{"compound": "m-HfO2", "system": "(Y_{Hf}–Va_{O}) defect complex, on the O site with 3 Hf neighbours at a mean 2.08 Å, net spin 0 μB at charge +1 and 1 μB at charge 0, in a metastable form at charge 0", "method": "r2SCAN", "remark": "the host also self-traps holes; such values missed their lab check", "photoluminescence linewidth at 0 K for recombination of a valence-band hole with the defect in charge state 0 [eV]": 0.51}
{"compound": "c-Si", "system": "(As_{Si}–Cl_{i}) defect complex, net spin 0 μB at charge +2 and 1 μB at charge +1", "method": "HSE06", "remark": "one charge is never the lowest (negative U); the pair isn't bound at some charges; such values missed their lab check", "emission FWHM at 0 K for electron capture in charge state +2 [eV]": 0.10, "photoluminescence linewidth at 0 K for recombination of a valence-band hole with the defect in charge state +1 [eV]": 0.19}
{"compound": "wurtzite GaN", "space_group": "P63mc, hexagonal", "system": "(Li_{Ga}–Zn_{Ga}) defect complex, net spin 1 μB at charge -2 and 0 μB at charge -3", "method": "HISS", "remark": "the pair isn't bound at some charges; such values missed their lab check", "emission FWHM at 0 K for electron capture in charge state -2 [eV]": 0.48, "photoluminescence linewidth at 0 K for recombination of a valence-band hole with the defect in charge state -3 [eV]": 0.44}
{"compound": "4H-SiC", "space_group": "P63mc, hexagonal", "system": "pair made of a vanadium atom occupying a Si lattice site and H at an interstitial site, on the quasi-cubic site of Si, net spin 0 μB at charge +2 and 1 μB at charge +1", "method": "r2SCAN", "remark": "such values missed their lab check", "emission FWHM at 0 K for electron capture in charge state +2 [eV]": 0.33}